Calculated properties

formula	space group	method	remark	directional harmonic mean hole mass ⟨1/mh*⟩⁻¹ [m_0]
Ag₃C₃N₃TeS₂	Cm, monoclinic	LAK	-	0.695
Cu₂MgO₄	Pmna, orthorhombic	PBEsol	doubtful: two programs disagree under PBEsol	1.726